InGaZnO4 with an amorphous structure, O atom (neighbours Ga at 1.84 Å (which has 5 O), Zn at 2.05 Å (6 O), In at 2.09 Å (5 O)), defect-free quenched configuration #2, spectral broadening 1 eV, measured ZnO peak used as the energy calibration standard / r²SCAN with half a core hole (remark: such values missed their lab check; a learned potential made the glass) / O K-edge absorption threshold (taken at a cross-section of 0.25 Mb): 531.51 eV / normalized first moment of the O K-edge XAS spectrum over 528–548 eV: 538.84 eV / photon energy of the 1st of 3 absorption maxima at the oxygen K edge: 534.7 eV / absorption peak position E_peak at the O K edge (peak 2 of 3): 540.1 eV / O K-edge XANES peak position (peak 3 of 3): 542.4 eV